Relaxed structures from a DFT study of Y on B's site at the coherent twin boundary on (111) in BP (F-43m); a rotation twin

They can include metastable forms, forms that only their symmetry keeps from distorting, and reference structures, such as a clean host or a free molecule. Many lattices were held, and may come from another functional. Learned potentials proposed many of the starting structures, and made any amorphous part.

A periodic cell with the fault and a point defect at one site (167 B, 168 P and 1 Y atoms), relaxed in r2SCAN:
336
Lattice="9.6139 -5.5506 0 0 11.1011 0 0 0 36.678" pbc="T T T"
P 7.973 -2.753 1.895
P 6.412 0.006 1.935
P 9.609 -0.002 1.935
P 4.848 2.798 1.895
P 8.018 2.77 1.935
P 3.212 5.548 1.935
P 6.409 5.557 1.935
P 1.604 8.279 1.895
P 4.803 8.321 1.935
P 3.226 -0.012 1.957
P 1.604 2.798 1.957
P 9.595 5.538 1.957
B 9.532 -3.653 2.559
B 4.822 -0.933 2.603
B 8.004 -0.914 2.595
B 9.61 1.836 2.595
B 3.289 1.898 2.559
B 6.425 1.852 2.595
B 1.604 4.641 2.603
B 4.817 4.636 2.595
B 7.999 4.617 2.603
B 3.211 7.387 2.595
B 6.396 7.403 2.595
B 1.604 10.079 2.56
Y 1.606 0.925 4.364
P 9.132 -3.423 4.478
P 3.692 2.131 4.476
P 1.602 9.617 4.478
P 4.815 -0.93 4.564
P 7.972 -0.865 4.569
P 9.584 1.784 4.569
P 6.483 1.855 4.57
P 1.603 4.634 4.564
P 8.005 4.62 4.564
P 4.849 4.685 4.569
P 3.237 7.335 4.569
P 6.338 7.406 4.569
B 6.407 -1.848 5.221
B 9.56 -1.731 5.239
B 4.94 0.913 5.239
B 8.014 0.925 5.222
B 9.538 3.592 5.239
B 6.414 3.702 5.222
B 3.261 3.82 5.239
B 1.604 6.471 5.222
B 4.808 6.475 5.222
B 7.881 6.463 5.239
B 3.282 9.143 5.239
P 1.604 0.925 7.128
P 6.407 -1.849 7.185
P 9.611 -1.841 7.188
P 4.819 0.923 7.189
P 8.013 0.925 7.184
P 3.21 3.71 7.188
P 6.414 3.702 7.185
P 9.609 3.692 7.189
P 1.604 6.471 7.185
P 4.808 6.475 7.184
P 8.003 6.474 7.189
P 3.212 9.242 7.189
B 8.009 -2.774 7.835
B 0.009 0.004 7.818
B 3.199 0.004 7.819
B 6.415 0 7.845
B 1.604 2.766 7.819
B 4.812 2.777 7.835
B 8.011 2.771 7.845
B -0.001 5.554 7.845
B 3.208 5.554 7.845
B 6.407 5.55 7.845
B 1.604 8.321 7.835
B 4.811 8.322 7.845
P 4.81 -2.777 9.827
P 8.013 -2.776 9.821
P 3.208 -0.002 9.81
P 6.413 -0.001 9.827
P 1.604 2.778 9.81
P 4.808 2.775 9.821
P 8.011 2.774 9.827
P 6.409 5.549 9.827
P 0.001 5.553 9.827
P 3.206 5.553 9.827
P 1.603 8.326 9.821
P -0.001 11.1 9.809
B 8.014 -4.627 10.478
B 6.412 -1.852 10.483
B 3.207 -1.849 10.479
B 1.603 0.925 10.468
B 4.807 0.923 10.479
B 8.013 0.925 10.486
B 0.003 3.7 10.479
B 3.204 3.7 10.479
B 6.409 3.699 10.483
B 1.603 6.477 10.483
B 4.808 6.475 10.486
B 0 9.252 10.478
P 8.014 -4.625 12.437
P 3.206 -1.85 12.437
P 6.411 -1.851 12.44
P 1.604 0.925 12.43
P 4.808 0.925 12.437
P 8.013 0.925 12.442
P 0.002 3.7 12.437
P 3.206 3.7 12.437
P 6.41 3.7 12.44
P 1.604 6.476 12.44
P 4.808 6.476 12.442
P 0.002 9.251 12.437
B 6.412 -3.701 13.093
B 1.604 -0.924 13.089
B 4.808 -0.925 13.091
B 8.014 -0.926 13.093
B 0.002 1.849 13.089
B 3.205 1.849 13.089
B 6.41 1.85 13.093
B 1.603 4.625 13.091
B 4.807 4.625 13.093
B 8.013 4.626 13.091
B 0.001 7.402 13.093
B 3.206 7.401 13.093
P 6.411 -3.701 15.053
P 1.604 -0.924 15.05
P 4.808 -0.925 15.052
P 8.013 -0.926 15.053
P 0.002 1.85 15.051
P 3.205 1.85 15.05
P 6.41 1.85 15.053
P 1.603 4.625 15.052
P 4.808 4.625 15.053
P 8.013 4.626 15.052
P 0.001 7.401 15.053
P 3.206 7.401 15.053
B 4.808 -2.775 15.706
B 8.013 -2.776 15.706
B 0.001 0 15.705
B 3.205 0 15.705
B 6.41 0 15.706
B 1.603 2.775 15.705
B 4.807 2.775 15.706
B 8.012 2.776 15.706
B 0.001 5.551 15.706
B 3.205 5.55 15.706
B 6.41 5.55 15.706
B 1.603 8.327 15.706
P 4.808 -2.775 17.666
P 8.013 -2.775 17.666
P 0.001 0 17.666
P 3.205 0 17.666
P 6.41 0 17.667
P 1.603 2.775 17.666
P 4.807 2.775 17.667
P 8.012 2.775 17.667
P 0.001 5.551 17.667
P 3.205 5.551 17.667
P 6.41 5.551 17.667
P 1.603 8.326 17.667
B 8.012 -4.626 18.32
B 3.205 -1.85 18.32
B 6.41 -1.85 18.32
B 1.603 0.925 18.32
B 4.808 0.925 18.32
B 8.012 0.925 18.32
B 0.001 3.7 18.32
B 3.205 3.7 18.32
B 6.41 3.7 18.32
B 1.603 6.476 18.32
B 4.808 6.476 18.32
B 0 9.251 18.32
P 8.012 -4.626 20.281
P 3.205 -1.85 20.281
P 6.41 -1.85 20.281
P 1.603 0.925 20.281
P 4.808 0.925 20.281
P 8.012 0.925 20.281
P 0.001 3.7 20.281
P 3.205 3.7 20.281
P 6.41 3.7 20.281
P 1.603 6.476 20.281
P 4.808 6.476 20.281
P 0.001 9.251 20.281
B 6.41 -3.701 20.934
B 1.603 -0.925 20.934
B 4.808 -0.925 20.934
B 8.012 -0.925 20.934
B 6.41 1.85 20.935
B 0.001 1.85 20.934
B 3.205 1.85 20.934
B 1.603 4.626 20.935
B 4.808 4.625 20.934
B 8.012 4.625 20.934
B 0.001 7.4 20.934
B 3.205 7.401 20.934
P 6.41 -3.7 22.895
P 1.603 -0.925 22.895
P 4.807 -0.925 22.895
P 8.012 -0.925 22.895
P 0.001 1.85 22.895
P 3.205 1.85 22.895
P 6.41 1.85 22.895
P 1.603 4.626 22.895
P 4.807 4.625 22.895
P 8.012 4.625 22.895
P 0.001 7.401 22.895
P 3.205 7.401 22.895
B 4.807 -2.775 23.549
B 8.012 -2.775 23.549
B 0 0 23.548
B 3.205 0 23.549
B 6.41 0 23.549
B 1.603 2.775 23.548
B 4.807 2.775 23.549
B 8.012 2.775 23.549
B 0 5.551 23.549
B 3.205 5.55 23.549
B 6.41 5.55 23.549
B 1.603 8.326 23.549
P 4.807 -2.775 25.508
P 8.012 -2.775 25.508
P 0.001 0 25.508
P 3.205 0 25.508
P 6.41 0 25.508
P 1.603 2.775 25.508
P 4.808 2.775 25.509
P 8.012 2.775 25.508
P 0 5.551 25.509
P 3.205 5.551 25.509
P 6.41 5.551 25.509
P 1.603 8.326 25.509
B 8.012 -4.626 26.163
B 3.205 -1.85 26.163
B 6.41 -1.85 26.164
B 1.603 0.925 26.163
B 4.807 0.925 26.163
B 8.012 0.925 26.163
B 0 3.7 26.163
B 3.205 3.7 26.163
B 6.41 3.7 26.163
B 1.603 6.475 26.163
B 4.807 6.476 26.163
B 0 9.251 26.163
P 8.012 -4.626 28.148
P 3.205 -1.85 28.148
P 6.41 -1.851 28.148
P 1.603 0.925 28.146
P 4.807 0.925 28.148
P 8.012 0.925 28.147
P 0 3.7 28.147
P 3.205 3.7 28.148
P 6.409 3.7 28.148
P 1.603 6.476 28.148
P 4.807 6.476 28.147
P 0 9.251 28.148
B 4.807 -2.775 28.806
B 8.013 -2.776 28.807
B 0.001 0 28.805
B 3.204 0 28.806
B 6.41 0 28.806
B 1.603 2.774 28.805
B 4.807 2.775 28.807
B 8.012 2.775 28.806
B 0 5.55 28.806
B 3.205 5.551 28.806
B 6.41 5.55 28.806
B 1.603 8.326 28.807
P 4.808 -2.775 30.764
P 8.013 -2.776 30.766
P 0.001 0 30.763
P 3.204 0 30.763
P 6.41 0 30.765
P 1.603 2.774 30.763
P 4.807 2.775 30.766
P 8.012 2.775 30.764
P 0.001 5.55 30.764
P 3.205 5.551 30.764
P 6.41 5.55 30.764
P 1.603 8.326 30.766
B 6.41 -3.701 31.418
B 1.603 -0.924 31.419
B 4.806 -0.924 31.415
B 8.013 -0.925 31.419
B 0.002 1.849 31.419
B 3.204 1.85 31.419
B 6.41 1.85 31.419
B 1.603 4.623 31.415
B 4.807 4.625 31.418
B 8.014 4.626 31.415
B 0 7.401 31.418
B 3.206 7.401 31.419
P 6.41 -3.7 33.38
P 1.603 -0.924 33.382
P 4.805 -0.923 33.374
P 8.012 -0.925 33.38
P 0.002 1.85 33.382
P 3.205 1.85 33.382
P 6.41 1.85 33.38
P 1.603 4.622 33.373
P 4.808 4.626 33.38
P 8.016 4.627 33.373
P 0.001 7.4 33.38
P 3.205 7.4 33.38
B 8.014 -4.627 34.034
B 3.205 -1.848 34.034
B 6.403 -1.846 34.024
B 1.603 0.925 34.04
B 4.806 0.924 34.034
B 8.012 0.925 34.034
B 0.003 3.699 34.034
B 3.204 3.699 34.034
B 6.417 3.704 34.024
B 1.603 6.468 34.024
B 4.808 6.476 34.034
B 0.001 9.253 34.034
P 8.011 -4.621 35.997
P 9.61 -1.851 35.997
P 6.397 -1.843 35.979
P 1.603 0.925 36.007
P 4.81 0.929 35.997
P 8.012 0.925 35.996
P 3.211 3.7 35.997
P 6.423 3.708 35.979
P 1.603 6.46 35.979
P 4.808 6.476 35.996
P 0.004 9.247 35.997
P 3.203 9.247 35.997
B 4.805 -2.774 36.65
B 7.99 -2.762 36.625
B 6.408 0.002 36.65
B 4.831 2.788 36.626
B 8.016 2.776 36.649
B 0 5.547 36.649
B 3.206 5.547 36.649
B 6.413 5.553 36.649
B 1.604 8.299 36.626
B 0.005 0.002 36.66
B 3.201 0.002 36.661
B 1.603 2.771 36.66

A periodic cell with the fault and a point defect at one site (167 B, 168 P and 1 Y atoms), relaxed in r2SCAN:
336
Lattice="9.6139 -5.5506 0 0 11.1011 0 0 0 36.678" pbc="T T T"
P 4.806 -2.775 1.933
P 8.013 -2.776 1.933
P 0 -0.001 1.936
P 3.205 0 1.936
P 6.409 -0.001 1.936
P 1.603 2.775 1.936
P 4.806 2.774 1.936
P 8.01 2.774 1.933
P 0.001 5.549 1.933
P 6.408 5.549 1.933
P 3.204 5.551 1.936
P 1.602 8.327 1.933
B 6.409 -3.701 2.582
B 1.603 -0.925 2.59
B 4.807 -0.925 2.59
B 8.013 -0.926 2.588
B 0.001 1.85 2.59
B 3.205 1.85 2.592
B 6.408 1.85 2.59
B 1.603 4.625 2.59
B 4.806 4.624 2.59
B 8.01 4.624 2.588
B 0 7.4 2.582
B 3.205 7.402 2.588
P 6.409 -3.701 4.538
P 8.014 -0.927 4.549
P 8.009 4.624 4.549
P 0 7.401 4.538
P 3.205 7.403 4.549
P 1.602 -0.925 4.552
P 4.807 -0.925 4.552
P 0 1.849 4.552
P 6.409 1.849 4.552
P 3.205 1.85 4.555
P 1.603 4.626 4.552
P 4.806 4.626 4.552
B 6.411 -1.855 5.197
B 3.205 -1.847 5.207
B 1.603 0.925 5.21
B 4.807 0.925 5.21
B 8.016 0.926 5.197
B 0.003 3.699 5.207
B 3.205 3.7 5.21
B 6.407 3.699 5.207
B 9.612 3.696 5.197
B 1.599 6.479 5.197
B 4.81 6.479 5.197
B 8.007 6.477 5.197
P 6.415 -1.857 7.153
P 3.205 -1.848 7.171
P 1.596 0.922 7.174
P 4.813 0.922 7.174
P 8.02 0.924 7.153
P 0.002 3.7 7.171
P 3.205 3.708 7.174
P 6.408 3.7 7.171
P 9.608 3.694 7.153
P 1.6 6.484 7.153
P 4.81 6.484 7.153
P 8.003 6.474 7.153
B 4.811 -2.771 7.819
B 8.014 -2.781 7.819
B 3.205 0.004 7.831
B 6.432 -0.013 7.798
B 1.606 2.774 7.832
B 4.804 2.774 7.832
B 8.01 2.77 7.819
B 9.591 5.538 7.798
B 0.006 5.552 7.819
B 3.205 5.577 7.798
B 6.404 5.552 7.819
B 1.599 8.331 7.819
P 4.816 -2.772 9.807
P 8.01 -2.783 9.807
P 3.205 -0.022 9.83
P 6.45 -0.023 9.768
P 1.583 2.787 9.83
P 4.827 2.787 9.83
P 8.014 2.768 9.807
P 9.574 5.528 9.767
P 0.007 5.557 9.807
P 3.205 5.598 9.768
P 6.404 5.557 9.807
P 1.594 8.329 9.807
B 1.522 0.879 10.438
B 4.889 0.879 10.439
B 3.205 3.795 10.439
B 6.419 -1.861 10.472
B 9.601 -1.842 10.478
B 8.027 0.923 10.472
B 6.423 3.709 10.478
B 9.605 3.689 10.472
B 1.597 6.49 10.472
B 4.813 6.49 10.472
B 7.997 6.474 10.472
B 3.205 9.236 10.478
Y 3.203 1.849 12.258
P 6.452 -1.91 12.443
P 9.608 -1.845 12.437
P 1.118 0.646 12.353
P 5.29 0.648 12.355
P 8.086 0.919 12.443
P 9.573 3.641 12.443
P 6.417 3.705 12.437
P 3.206 4.257 12.355
P 1.572 6.543 12.443
P 4.838 6.543 12.443
P 7.939 6.47 12.443
P 3.206 9.244 12.437
B 6.41 -3.7 13.097
B 9.482 -3.688 13.112
B 4.864 -1.045 13.112
B 8.017 -0.927 13.095
B 6.543 1.863 13.112
B 8.008 4.624 13.095
B 1.527 4.735 13.112
B 4.884 4.735 13.112
B 0.001 7.401 13.097
B 3.205 7.406 13.095
B 1.547 10.056 13.112
P 3.206 1.851 15.019
P 6.41 -3.7 15.06
P 9.604 -3.698 15.063
P 4.813 -0.935 15.063
P 8.017 -0.927 15.06
P 6.422 1.852 15.063
P 1.596 4.635 15.063
P 4.815 4.635 15.063
P 8.009 4.624 15.06
P 0.001 7.401 15.06
P 3.206 7.406 15.06
P 1.599 10.166 15.063
B 8.008 -2.775 15.719
B 3.206 0.005 15.696
B 6.414 -0.002 15.708
B 9.613 0.004 15.719
B 1.607 2.773 15.696
B 4.804 2.773 15.696
B 8.017 2.776 15.719
B 9.611 5.549 15.708
B 3.206 5.556 15.708
B 6.412 5.555 15.719
B 1.601 8.323 15.719
B 4.81 8.323 15.719
P 8.011 -2.773 17.678
P 0.001 0 17.671
P 3.206 -0.006 17.66
P 6.411 0 17.671
P 9.613 0.001 17.679
P 1.598 2.779 17.66
P 4.813 2.779 17.66
P 8.014 2.777 17.679
P 3.206 5.551 17.671
P 6.413 5.552 17.679
P 1.604 8.324 17.679
P 4.808 8.324 17.679
B 8.014 -4.625 18.328
B 3.206 -1.851 18.329
B 6.409 -1.849 18.328
B 1.605 0.926 18.316
B 4.806 0.926 18.316
B 8.011 0.926 18.328
B 0.001 3.701 18.33
B 3.206 3.699 18.316
B 6.411 3.701 18.329
B 1.603 6.474 18.328
B 4.808 6.474 18.328
B 0.002 9.252 18.328
P 8.014 -4.625 20.289
P 3.206 -1.851 20.289
P 6.41 -1.849 20.289
P 1.604 0.926 20.281
P 4.807 0.926 20.28
P 8.012 0.925 20.289
P 0 3.701 20.289
P 3.206 3.699 20.28
P 6.411 3.701 20.288
P 1.604 6.475 20.289
P 4.808 6.475 20.289
P 0.002 9.252 20.289
B 6.41 -3.701 20.94
B 1.604 -0.924 20.94
B 4.807 -0.924 20.939
B 8.012 -0.925 20.942
B 0.002 1.85 20.94
B 6.409 1.85 20.939
B 3.206 1.85 20.936
B 1.604 4.624 20.94
B 4.807 4.624 20.94
B 8.013 4.626 20.942
B 0.001 7.401 20.94
B 3.206 7.4 20.942
P 6.41 -3.701 22.901
P 1.604 -0.925 22.901
P 4.808 -0.925 22.901
P 8.012 -0.925 22.902
P 0.002 1.85 22.901
P 3.206 1.85 22.898
P 6.409 1.849 22.901
P 1.604 4.624 22.901
P 4.807 4.624 22.901
P 8.013 4.625 22.902
P 0.001 7.4 22.901
P 3.206 7.4 22.902
B 4.808 -2.775 23.554
B 8.013 -2.776 23.554
B 0.001 0 23.555
B 3.206 0 23.554
B 6.41 0 23.555
B 1.604 2.774 23.554
B 4.807 2.774 23.554
B 8.012 2.775 23.554
B 0.001 5.55 23.554
B 3.206 5.55 23.555
B 6.41 5.55 23.554
B 1.603 8.326 23.554
P 4.808 -2.776 25.514
P 8.013 -2.776 25.514
P 0.001 -0.001 25.515
P 3.206 0 25.514
P 6.41 -0.001 25.515
P 1.604 2.774 25.514
P 4.808 2.774 25.514
P 8.012 2.774 25.514
P 0.001 5.55 25.514
P 3.206 5.55 25.515
P 6.41 5.55 25.514
P 1.603 8.325 25.514
B 8.012 -4.626 26.169
B 3.205 -1.851 26.169
B 6.41 -1.851 26.169
B 1.603 0.924 26.169
B 4.808 0.924 26.169
B 8.012 0.924 26.169
B 0.001 3.699 26.169
B 3.205 3.699 26.169
B 6.41 3.699 26.169
B 1.603 6.475 26.169
B 4.808 6.475 26.169
B 0.001 9.25 26.169
P 8.012 -4.627 28.153
P 3.205 -1.851 28.153
P 6.41 -1.851 28.153
P 1.603 0.924 28.154
P 4.807 0.924 28.154
P 8.012 0.924 28.153
P 0.001 3.699 28.153
P 3.205 3.699 28.154
P 6.41 3.699 28.153
P 1.603 6.475 28.153
P 4.807 6.475 28.153
P 0 9.25 28.153
B 4.807 -2.776 28.812
B 8.012 -2.776 28.812
B 0 -0.001 28.812
B 3.205 -0.001 28.812
B 6.41 -0.001 28.812
B 1.603 2.774 28.812
B 4.807 2.774 28.812
B 8.012 2.774 28.812
B 0.001 5.55 28.812
B 3.205 5.55 28.812
B 6.41 5.55 28.812
B 1.603 8.325 28.812
P 4.807 -2.776 30.77
P 8.012 -2.776 30.77
P 3.205 -0.001 30.77
P 6.41 -0.001 30.77
P 1.603 2.774 30.77
P 4.807 2.774 30.77
P 8.012 2.774 30.77
P 0 5.55 30.77
P 3.205 5.55 30.77
P 6.409 5.55 30.77
P 1.603 8.325 30.77
P 0 11.1 30.77
B 6.409 -3.701 31.423
B 1.602 -0.926 31.423
B 4.807 -0.926 31.423
B 8.012 -0.926 31.423
B 0 1.849 31.423
B 3.205 1.849 31.423
B 6.41 1.849 31.423
B 1.603 4.625 31.423
B 4.807 4.625 31.423
B 8.012 4.624 31.423
B 0 7.4 31.423
B 3.205 7.4 31.423
P 6.409 -3.701 33.384
P 1.602 -0.926 33.384
P 4.807 -0.926 33.384
P 8.012 -0.926 33.384
P 0 1.849 33.384
P 3.205 1.849 33.384
P 6.409 1.849 33.384
P 1.603 4.624 33.384
P 4.807 4.625 33.384
P 8.011 4.624 33.384
P 0 7.4 33.384
P 3.205 7.4 33.384
B 8.012 -4.627 34.037
B 3.205 -1.851 34.037
B 6.41 -1.851 34.037
B 1.602 0.924 34.038
B 4.807 0.924 34.038
B 8.012 0.924 34.037
B 0.001 3.699 34.037
B 3.205 3.699 34.038
B 6.409 3.699 34.037
B 1.603 6.475 34.037
B 4.807 6.475 34.037
B 0 9.25 34.037
P 3.205 -1.85 35.998
P 6.409 -1.851 35.998
P 1.602 0.924 35.999
P 4.807 0.924 35.999
P 8.012 0.924 35.998
P 0.001 3.699 35.997
P 3.205 3.7 35.999
P 6.408 3.699 35.998
P 1.602 6.475 35.998
P 4.807 6.475 35.998
P 8.011 6.475 35.998
P 0 9.25 35.998
B 4.807 -2.775 36.651
B 8.013 -2.776 36.651
B 0 -0.001 36.653
B 3.205 0 36.653
B 6.41 -0.001 36.653
B 1.603 2.774 36.653
B 4.807 2.774 36.653
B 8.011 2.775 36.651
B 0.001 5.549 36.651
B 6.409 5.549 36.651
B 3.205 5.55 36.653
B 1.603 8.326 36.651

A periodic cell with the fault and a point defect at one site (167 B, 168 P and 1 Y atoms), relaxed in r2SCAN:
336
Lattice="9.6139 -5.5506 0 0 11.1011 0 0 0 36.678" pbc="T T T"
P 4.818 -2.77 1.918
P 8.023 -2.77 1.917
P 0.01 0.006 1.921
P 3.215 0.006 1.921
P 6.419 0.006 1.92
P 1.613 2.781 1.921
P 4.817 2.781 1.92
P 8.021 2.782 1.918
P 0.011 5.557 1.918
P 3.215 5.556 1.92
P 6.42 5.555 1.918
P 1.613 8.333 1.917
B 6.423 -3.695 2.564
B 1.613 -0.919 2.572
B 4.818 -0.919 2.571
B 8.024 -0.919 2.569
B 0.011 1.856 2.572
B 3.216 1.856 2.572
B 6.42 1.857 2.571
B 1.613 4.632 2.571
B 4.818 4.631 2.571
B 8.023 4.632 2.571
B 0.011 7.41 2.564
B 3.216 7.408 2.569
P 6.428 -3.694 4.518
P 1.617 -0.916 4.531
P 4.822 -0.919 4.53
P 8.028 -0.917 4.526
P 0.015 1.858 4.531
P 3.219 1.858 4.531
P 6.425 1.859 4.53
P 1.616 4.635 4.53
P 4.823 4.634 4.53
P 8.027 4.634 4.531
P 0.015 7.414 4.518
P 3.22 7.411 4.526
B 8.027 -4.618 5.183
B 3.22 -1.842 5.182
B 6.427 -1.849 5.171
B 1.618 0.934 5.184
B 4.823 0.933 5.181
B 8.035 0.938 5.171
B 0.015 3.709 5.182
B 3.22 3.71 5.181
B 6.426 3.71 5.183
B 1.612 6.49 5.171
B 4.829 6.489 5.171
B 0.015 9.26 5.183
P 8.031 -4.618 7.144
P 6.435 -1.851 7.124
P 3.221 -1.84 7.141
P 1.62 0.935 7.143
P 4.832 0.929 7.138
P 8.044 0.937 7.124
P 0.017 3.71 7.141
P 3.221 3.72 7.138
P 6.429 3.712 7.142
P 1.615 6.498 7.123
P 4.834 6.498 7.123
P 0.016 9.264 7.144
B 6.46 -0.007 7.749
B 3.225 5.598 7.749
B 4.829 -2.759 7.792
B 8.032 -2.771 7.798
B 0.017 0.009 7.803
B 3.222 0.006 7.794
B 1.616 2.787 7.794
B 4.827 2.786 7.788
B 8.031 2.784 7.797
B 0.026 5.561 7.792
B 6.426 5.563 7.797
B 1.617 8.341 7.798
P 6.467 -0.014 9.705
P 3.222 5.608 9.706
P 4.829 -2.762 9.782
P 8.032 -2.775 9.788
P 0.028 0.016 9.791
P 3.219 0.003 9.777
P 1.612 2.786 9.777
P 4.824 2.785 9.773
P 8.034 2.785 9.786
P 0.023 5.563 9.782
P 6.43 5.565 9.786
P 1.613 8.343 9.788
B 4.87 0.891 10.323
B 3.207 3.772 10.323
B 6.434 -1.851 10.444
B 8.037 0.932 10.436
B 6.422 3.707 10.433
B 1.614 6.497 10.444
B 4.826 6.493 10.437
B 8.036 -4.622 10.458
B 3.221 -1.844 10.45
B 1.628 0.939 10.468
B 0.014 3.711 10.45
B 0.015 9.27 10.458
P 5.186 0.599 12.178
P 3.112 4.19 12.179
P 8.034 -4.635 12.426
P 6.455 -1.911 12.425
P 9.612 -1.849 12.419
P 8.073 0.927 12.412
P 1.649 0.952 12.44
P 6.409 3.7 12.391
P 1.573 6.545 12.425
P 4.84 6.527 12.412
P 3.204 9.248 12.419
P 0.004 9.274 12.426
B 6.487 1.805 13.041
B 4.807 4.715 13.042
B 6.456 -3.72 13.077
B 4.854 -1.049 13.083
B 1.609 -0.905 13.083
B 8.02 -0.928 13.079
B 0.022 1.845 13.083
B 8.013 4.626 13.082
B 1.519 4.727 13.083
B 0.007 7.45 13.077
B 3.207 7.409 13.079
Y 3.896 2.248 13.385
P 8.001 -0.942 15.049
P 9.594 1.845 15.049
P 7.996 4.615 15.047
P 3.186 7.399 15.049
P 6.396 7.385 15.049
P 9.589 -3.708 15.058
P 4.797 -0.947 15.057
P 6.389 1.814 15.055
P 1.579 4.626 15.057
P 4.766 4.626 15.055
P 1.584 10.158 15.058
P 3.089 1.783 15.623
B 7.99 -2.79 15.718
B 6.394 -0.028 15.716
B 9.59 -0.006 15.716
B 7.988 2.77 15.708
B 6.394 5.531 15.708
B 9.598 5.541 15.714
B 3.174 5.55 15.716
B 1.579 8.314 15.718
B 4.791 8.307 15.716
B 3.179 -0.112 15.818
B 1.493 2.809 15.818
B 4.792 2.766 15.815
P 7.986 -2.785 17.689
P 6.389 -0.017 17.685
P 9.587 -0.01 17.689
P 4.806 2.774 17.738
P 7.986 2.764 17.682
P 3.18 5.541 17.685
P 6.387 5.533 17.682
P 9.591 5.537 17.681
P 1.581 8.308 17.689
P 4.786 8.306 17.689
P 3.183 -0.078 17.752
P 1.525 2.795 17.752
B 6.384 -1.866 18.34
B 7.987 0.915 18.337
B 9.592 3.686 18.334
B 1.576 6.461 18.34
B 4.787 6.458 18.337
B 7.989 6.463 18.334
B 9.557 -1.844 18.391
B 1.573 0.908 18.352
B 4.787 0.899 18.353
B 3.173 3.696 18.353
B 6.401 3.695 18.369
B 3.183 9.198 18.391
P 6.387 -1.862 20.305
P 9.575 -1.852 20.331
P 1.578 0.91 20.309
P 4.789 0.909 20.31
P 7.989 0.914 20.303
P 3.182 3.692 20.311
P 6.398 3.693 20.319
P 9.593 3.688 20.3
P 1.581 6.461 20.305
P 4.787 6.46 20.303
P 7.991 6.463 20.3
P 3.184 9.217 20.331
B 9.589 -3.711 20.96
B 4.786 -0.943 20.963
B 7.98 -0.931 20.972
B 3.184 1.837 20.955
B 6.391 1.839 20.96
B 9.593 1.838 20.954
B 1.577 4.615 20.963
B 4.789 4.614 20.96
B 7.997 4.617 20.963
B 3.185 7.375 20.972
B 6.389 7.388 20.954
B 1.582 10.159 20.96
P 9.595 -3.712 22.919
P 4.79 -0.937 22.921
P 7.988 -0.932 22.925
P 3.187 1.839 22.916
P 6.393 1.839 22.919
P 9.596 1.84 22.915
P 1.584 4.616 22.921
P 4.79 4.615 22.919
P 7.998 4.617 22.92
P 3.188 7.382 22.925
P 6.392 7.39 22.915
P 1.584 10.164 22.919
B 7.993 -2.785 23.569
B 3.187 -0.011 23.568
B 6.39 -0.009 23.576
B 9.595 -0.009 23.57
B 1.585 2.765 23.568
B 4.79 2.765 23.568
B 7.996 2.766 23.569
B 3.188 5.536 23.576
B 6.394 5.541 23.569
B 9.598 5.541 23.573
B 1.586 8.313 23.569
B 4.79 8.313 23.57
P 7.998 -2.784 25.526
P 3.191 -0.008 25.526
P 6.395 -0.007 25.53
P 9.6 -0.008 25.527
P 1.589 2.767 25.526
P 4.794 2.767 25.526
P 7.999 2.767 25.526
P 3.192 5.54 25.53
P 6.397 5.543 25.526
P 9.602 5.543 25.528
P 1.589 8.317 25.526
P 4.794 8.317 25.527
B 6.396 -1.858 26.18
B 9.601 -1.858 26.178
B 1.59 0.917 26.179
B 4.793 0.918 26.18
B 7.999 0.918 26.18
B 3.192 3.691 26.18
B 6.397 3.693 26.178
B 9.602 3.693 26.179
B 1.59 6.467 26.18
B 4.795 6.467 26.18
B 7.999 6.468 26.179
B 3.192 9.243 26.178
P 6.401 -1.856 28.16
P 9.606 -1.855 28.16
P 1.595 0.92 28.16
P 4.798 0.92 28.161
P 8.004 0.92 28.161
P 3.197 3.694 28.161
P 6.401 3.695 28.16
P 9.606 3.695 28.16
P 1.594 6.47 28.161
P 4.799 6.47 28.161
P 8.004 6.47 28.16
P 3.197 9.246 28.16
B 8.005 -2.78 28.816
B 3.197 -0.005 28.817
B 6.402 -0.005 28.816
B 9.607 -0.005 28.816
B 1.595 2.77 28.817
B 4.8 2.77 28.817
B 8.004 2.771 28.816
B 3.198 5.546 28.816
B 6.402 5.546 28.816
B 9.607 5.546 28.816
B 1.595 8.321 28.816
B 4.8 8.321 28.816
P 8.008 -2.778 30.771
P 3.201 -0.003 30.772
P 6.406 -0.003 30.771
P 9.611 -0.003 30.772
P 1.599 2.773 30.772
P 4.804 2.773 30.772
P 8.008 2.773 30.771
P 3.201 5.548 30.771
P 6.406 5.548 30.771
P 9.61 5.548 30.771
P 1.599 8.323 30.771
P 4.804 8.323 30.771
B 9.611 -3.703 31.422
B 4.804 -0.927 31.422
B 8.009 -0.927 31.422
B 3.202 1.848 31.422
B 6.407 1.848 31.422
B 9.611 1.848 31.422
B 1.6 4.623 31.422
B 4.804 4.623 31.422
B 8.009 4.623 31.422
B 3.202 7.399 31.422
B 6.407 7.399 31.422
B 1.6 10.174 31.422
P 6.41 -3.7 33.38
P 1.603 -0.925 33.38
P 4.808 -0.925 33.38
P 8.013 -0.925 33.38
P 0.001 1.85 33.38
P 3.206 1.85 33.38
P 6.41 1.85 33.38
P 1.604 4.626 33.38
P 4.808 4.626 33.38
P 8.013 4.625 33.38
P 0.001 7.401 33.38
P 3.206 7.401 33.38
B 8.014 -4.625 34.03
B 3.207 -1.849 34.03
B 6.411 -1.849 34.03
B 1.604 0.926 34.031
B 4.809 0.926 34.031
B 8.013 0.926 34.031
B 0.002 3.701 34.03
B 3.207 3.701 34.031
B 6.411 3.701 34.03
B 1.605 6.476 34.031
B 4.809 6.476 34.031
B 0.002 9.252 34.031
P 8.017 -4.623 35.988
P 3.211 -1.847 35.988
P 6.415 -1.847 35.988
P 1.608 0.928 35.989
P 4.812 0.928 35.989
P 8.017 0.928 35.989
P 0.006 3.703 35.988
P 3.21 3.703 35.989
P 6.414 3.703 35.987
P 1.608 6.479 35.988
P 4.812 6.478 35.989
P 0.005 9.254 35.988
B 4.814 -2.772 36.639
B 8.019 -2.772 36.638
B 0.006 0.003 36.64
B 3.211 0.003 36.64
B 6.416 0.003 36.64
B 1.609 2.779 36.64
B 4.813 2.779 36.64
B 8.017 2.779 36.638
B 0.007 5.554 36.639
B 3.211 5.554 36.64
B 6.416 5.553 36.638
B 1.609 8.33 36.638
